- TiSnO4 (Cmmm, #65): derived from the RPA on formation and cohesion (on r²SCAN's orbitals) formation energy per O atom by the RPA -3.82 eV
- Pb3Zn3V2TeO14 (P321, #150): derived from the RPA on formation and cohesion (on r²SCAN's orbitals) formation energy per O atom by the RPA -2.95 eV
- rock-salt BaO (Fm-3m, #225): derived from the RPA on formation and cohesion (on r²SCAN's orbitals) formation energy per O atom by the RPA -5.61 eV
- delafossite AgInO2 (R-3m): derived from the RPA on formation and cohesion (on r²SCAN's orbitals) formation energy per O atom by the RPA -2.49 eV